a collision-limit estimate on PBE0-D3(BJ) run on the gas-phase reaction ZrF3Cl → ZrF3 + Cl (remark: not checked against measurements) finished: maximum possible log10 k∞ at 200 °C, k∞ in s⁻¹ = -37.4, maximum possible log10 k∞ at 300 °C, k∞ in s⁻¹ = -28.0, maximum possible log10 k∞ at 400 °C, k∞ in s⁻¹ = -21.4
PBE0-D3(BJ) run on gaseous WBr3 finished: μ = 0.00 D, HOMO energy (E_HOMO) = -6.51 eV, calculated H-L gap = 3.42 eV, zero-point energy, E_ZPE = 6.1 kJ mol⁻¹, standard molar entropy at 298 K = 377 J/(mol K)
PBEsol ΔSCF on r²SCAN+rVV10 geometries run on amorphous Al2O3 bearing 7.2 fluorine atoms per square nanometer, surface O atom (bonded to 2 Al, and to B of the adsorbate; 2.0 Å below the adsorbate-free surface's top heavy atom) beside intact adsorbed BF3, adsorbed at a surface density of 0.90 × 10¹⁴ per cm² (remark: its lab check passed, but had no case like this; one small patch, and a learned potential made the glass; the surface is metastable, as it has a lower form; a bond of the surface opens) finished: EB(O 1s) (adsorbate-free surface E_vac = 0, calibrated to one experimental line) = 538.48 eV, XPS chemical shift of O 1s from the substrate component = 0.74 eV
r²SCAN+rVV10 run on a-SiO2 surface with OH coverage of 4.1 nm⁻², etch step (*O)2SiF2 + NH3(g) → (*O)SiF2(NH2) + *OH (NH3 breaking the Si-O back bond; once the site has reacted with 1 HF), central Si with r(Si–F) = 1.57, 1.58 Å and r(Si–O) = 1.59, 1.61 Å before reaction, scissile bond 1.59 Å, A_cell = 1.45 nm² (remark: one patch of a glass that a learned potential made; one site of one small amorphous model; the surface is metastable, as it has a lower form) finished: slab HOMO energy vs. vacuum before the reaction step = -8.03 eV, slab conduction band minimum (CBM) including surface states, relative to vacuum, before reaction = -1.70 eV